Simulation summary

Formula  Space group  Case  Method  Theoretical band gap [eV]
Zr2InN  -  (11-20) film, about 10 Å thick (on the ordered crystal's own axes)  DFT-HSE06  0.0
monoclinic K₂ScInO₄  P2/m  -  DFT-PBEsol  2.9
WC-type HfS (112̄0) surface  -  11.7 Å film  TASK  0.0
RhPt8Pd2  C2/m  (001) surface, 17.8 Å film  r2SCAN+D3(BJ)-ATM  0.0